DFT results

| Compound | Symmetry | System | Functional | Result |
|---|---|---|---|---|
| ordered In0.5Ga0.5S | R3m, No. 160 | uniaxially strained by -1% along [0001] | rVV10 | lowest ω_opt(Γ) (< 0 if imaginary) 24.63 cm-1 |
| Ge2Sb2O | Cmc2_1, No. 36 | - | DFT-HSE06 | E_f -0.24 eV/atom |
| Zn2FeMn | Fm-3m, No. 225 | - | DFT-PBEsol | lowest ω_opt(Γ) (< 0 if imaginary) 194.4 cm-1 |
| MgPb2HgTe4 | P2/m | - | DFT-PBEsol | bulk modulus B 48 GPa |